Simulation summary

With PBEsol, we obtain for Mn4 Nb3 Sb4 Zr1 in P-43m a largest atom-resolved magnetic moment of 1.46 μB, a magnetisation μ_0M of 0.26 T, a magnitude of the spin polarisation P at the Fermi energy of 90 % and an energy by which FM order is favored over the best competing order of 79 meV per magnetic atom.

With r2SCAN+rVV10, we obtain for B1 C1 Ce1 Cs1 O6 in Cc an average volume per atom of 14 Å³ per atom.